Crystal  Space group  Theory  Result  experimental value
CaF2-type PtAl2  -  r2SCAN  calculated bandgap 0.00 eV  band gap = 0 eV (a metal, no gap)
ScIn3S6  R3  r2SCAN  magnetic moment 0.00 μB/atom  -